Simulation summary

SevenNet-l3i5 (machine-learned potential) predicts that ThSeF<sub>2</sub> in Pmmn has a lowest q = 0 optical phonon frequency ν<sub>opt</sub> (minus sign if imaginary) of 42.33 1/cm.